Computed values

- CrWF₇ [P-1]: r²SCAN+U+rVV10 formation energy -2.8 eV/atom
- Cu2CoSbO5 [P-1]: r²SCAN+U+rVV10 formation energy -1.1 eV/atom
- Y₂Cr₃Sn₅ [Amm2]: r²SCAN formation energy -0.3 eV/atom
- NiFeHfO5 [Cc]: r²SCAN+U formation energy -2.2 eV/atom
- Ag₂RuF₆ [P4₂/mnm]: r²SCAN formation energy -1.7 eV/atom
- GdBrCl [Pm]: r²SCAN+rVV10 formation energy -2.1 eV/atom
- manganese orthogermanate (Mn₂GeO₄) [Pnma]: HSE formation energy -1.9 eV/atom
- Mn₂Os₂O₇ [I4₁22]: r²SCAN formation energy -1.4 eV/atom
- Y₂MnCo₈Cu [P-6m2]: r²SCAN formation energy -0.1 eV/atom
- ClF [Cmc21]: rev-vdW-DF2 formation energy -0.4 eV/atom
- MgSn₂Sb₂ [P-3m1]: r²SCAN+rVV10 formation energy -0.1 eV/atom
- Th₂HfTaSb₂ [Immm]: r²SCAN formation energy -0.6 eV/atom